First-principles data

Crystal	Symmetry	System	Method	Remark	Result
PtGaSi	-	(101) slab, about 10 Å thick (on the ordered crystal's own axes), with Al for the outermost Ga	MS-PBEl	doubtful	DOS within ~0.2 eV of E$_F$ 0.455 states/eV per atom
Pd$_3$NiSb$_8$	R$\bar{3}$	(0001) slab, 3.7 Å film	DFT-r2SCAN	doubtful	DOS within ~0.2 eV of E$_F$ 0.320 states/eV per atom
SrMg$_3$La$_2$	P4/mmm	-	DFT-PBEsol	-	DOS within ~0.2 eV of E$_F$ 0.887 states/eV per atom; Voigt–Reuss–Hill shear modulus 18.57 GPa; Hill-averaged Young's modulus 46.15 GPa; elastic constant C$_{11}$ 40.68 GPa; elastic constant C$_{12}$ 25.84 GPa; elastic constant C$_{13}$ 23.77 GPa
ordered In$_{0.5}$Ga$_{0.5}$S$_{0.25}$Te$_{0.75}$	R3m	-	DFT-HSE06	-	DOS within ~0.2 eV of E$_F$ 0.309 states/eV per atom
IrPd$_5$	P$\bar{6}$m2	(11$\bar{2}$0) slab, 8.2 Å film	DFT-HSE06	-	DOS within ~0.2 eV of E$_F$ 1.095 states/eV per atom
Mg$_3$RhCu$_2$	-	(110) slab, about 9 Å thick, with In for the outermost Mg	DFT-HSE06	doubtful	DOS within ~0.2 eV of E$_F$ 0.292 states/eV per atom
SrRhF$_6$	R$\bar{3}$m	-	r2SCAN+D3(BJ)	doubtful: the run may have ended in a false, metastable or unconverged electronic or spin state	DOS within ~0.2 eV of E$_F$ 0.633 states/eV per atom; DOS spin polarization near E$_F$ -99.99 %
Ca$_4$PdAu$_2$Ag	R$\bar{3}$m	(11$\bar{2}$0) slab, 7.6 Å film	DFT-PBEsol	doubtful	DOS within ~0.2 eV of E$_F$ 0.520 states/eV per atom
PdNi$_2$	P$\bar{3}$m1	(10$\bar{1}$0) slab, 9.0 Å film	DFT-HSE06	-	DOS within ~0.2 eV of E$_F$ 0.284 states/eV per atom; DOS spin polarization near E$_F$ -19.45 %; highest spin moment of any atom 1.375 μ_B
CaPdAgZn	R3m	-	DFT (LDA)	-	DOS within ~0.2 eV of E$_F$ 0.381 states/eV per atom; average Fermi velocity 8.202 10⁵ m/s
Ta$_3$W$_2$C$_5$	Immm	(010) slab, 4.4 Å film	DFT-HSE06	-	DOS within ~0.2 eV of E$_F$ 0.392 states/eV per atom
CoIn	P6/mmm	-	DFT-r2SCAN	-	DOS within ~0.2 eV of E$_F$ 0.523 states/eV per atom; DOS spin polarization near E$_F$ -55.72 %; highest spin moment of any atom 1.726 μ_B
Sr$_2$Zn$_6$Ga$_3$	P$\bar{6}$2m	(10$\bar{1}$0) slab, 6.7 Å film	BEEF-vdW	doubtful	DOS within ~0.2 eV of E$_F$ 0.543 states/eV per atom
Pd6SnTe2	I4mm	(100) surface, 6.0 Å film	HSE12s	-	DOS within ~0.2 eV of E$_F$ 0.331 states/eV per atom
Ni$_3$AuBi$_8$	R$\bar{3}$	(0001) slab, 7.5 Å film	DFT-HSE06	doubtful: the cells may differ in a second way, such as a distortion that only some of them made, so their differences needn't come from the stated change	DOS within ~0.2 eV of E$_F$ 0.390 states/eV per atom
Ag$_2$MoBr$_6$	R$\bar{3}$	-	r2SCAN+rVV10	-	DOS within ~0.2 eV of E$_F$ 0.547 states/eV per atom; DOS spin polarization near E$_F$ 96.74 %; highest spin moment of any atom 1.954 μ_B
Pd$_2$Ni$_2$AgIn$_5$	P3m1	(11$\bar{2}$0) slab, 4.4 Å film	DFT-PBEsol	-	DOS within ~0.2 eV of E$_F$ 0.634 states/eV per atom
ScPd$_2$Ga	P6$_3$/mmc	(11$\bar{2}$0) slab, 10.6 Å film	HSE12s	-	DOS within ~0.2 eV of E$_F$ 0.470 states/eV per atom
MgPdGa	I4mm	-	rMS-RPBEl	-	DOS within ~0.2 eV of E$_F$ 0.278 states/eV per atom; average Fermi velocity 8.710 10⁵ m/s
Zr3Ir2AuAl3	P-62m	(10-10) surface, 18.9 Å film	BEEF-vdW	-	DOS within ~0.2 eV of E$_F$ 0.507 states/eV per atom
Y$_2$RhSi$_2$	-	(100) slab, about 13 Å thick (on the ordered crystal's own axes), with Sc for the outermost Y	DFT-r2SCAN	-	DOS within ~0.2 eV of E$_F$ 0.621 states/eV per atom
Sc$_4$Co$_2$Au	R$\bar{3}$m	(0001) slab, 7.1 Å film	DFT (LDA)	-	DOS within ~0.2 eV of E$_F$ 0.912 states/eV per atom
NiNb$_2$S$_6$	C2/m	ultrathin sheet, 1 layer	r2SCAN+rVV10	-	DOS within ~0.2 eV of E$_F$ 0.163 states/eV per atom
Sc3Ir2Cu	Cmmm	(100) surface, 4.6 Å film	DFT (LDA)	-	DOS within ~0.2 eV of E$_F$ 0.793 states/eV per atom
Ta$_4$Rh	I4/m	(110) slab, 5.0 Å film	HSE12+SOC	-	DOS within ~0.2 eV of E$_F$ 0.957 states/eV per atom
ordered Sn$_{0.25}$Ge$_{0.75}$	R$\bar{3}$	(11$\bar{2}$0) slab, 5.2 Å film	DFT-r2SCAN	-	DOS within ~0.2 eV of E$_F$ 0.342 states/eV per atom
NbMoN$_2$	P6$_3$/mmc	(11$\bar{2}$0) slab, 4.3 Å film	DFT (LDA)	-	DOS within ~0.2 eV of E$_F$ 0.885 states/eV per atom
BaPdInSn2	-	(100) film, about 10 Å thick (on the ordered crystal's own axes)	DFT-r2SCAN	-	DOS within ~0.2 eV of E$_F$ 0.551 states/eV per atom
Ru$_6$Pt	R$\bar{3}$m	(0001) slab, 15.4 Å film	DFT-r2SCAN	-	DOS within ~0.2 eV of E$_F$ 1.075 states/eV per atom
ScZr4Cu	P4/mmm	-	DFT-HSE06	-	DOS within ~0.2 eV of E$_F$ 0.948 states/eV per atom
Ru$_4$NiSi$_5$	C2/m	(100) slab, 17.6 Å film	HISS	-	DOS within ~0.2 eV of E$_F$ 0.305 states/eV per atom
AuSnBi	F$\bar{4}$3m	(110) slab, 4.8 Å film	vdW-DF-C09	-	DOS within ~0.2 eV of E$_F$ 0.500 states/eV per atom